Computed values

alpha-quartz silicon dioxide, O–S complex (O_i–S_O), charge +1, spin 1/2, about C1 symmetry, nucleus: O with 2 Si at 1.61 to 1.62 Å, 2.98 Å from the atom with the most spin | DFT-HSE06 | local p-channel spin population (PAW-sphere projection) 0.013 electrons
cubic yttrium(III) oxide, vacancy–N complex (V_Y–N_O), charge -3, spin 1/2, on the Y site with 6 O at a mean 2.28 Å, about C1 symmetry, nucleus: O with 4 Y at 2.23 to 2.43 Å, 2.87 Å from the atom with the most spin | DFT-HSE06 | local p-channel spin population (PAW-sphere projection) 0.013 electrons
wurtzite gallium(III) nitride, Li–Fe complex (Li_Ga–Fe_Ga), charge -2, spin 5/2, about Cs symmetry, nucleus: N with 1 Fe at 1.88 Å, 2 Ga at 1.88 Å and 1 Li at 2.08 Å, 1.88 Å from the atom with the most spin | DFT-HSE06 | local p-channel spin population (PAW-sphere projection) 0.166 electrons
alpha-quartz GeO2 (P3121), F on O's site next to Hf on Ge's site, charge 0, spin 1/2, about C1 symmetry, nucleus: O with 2 Ge at 1.74 to 1.75 Å, 1.75 Å from the atom with the most spin | DFT-HSE06 (remark: this charge is never the stable one) | local p-channel spin population (PAW-sphere projection) 0.067 electrons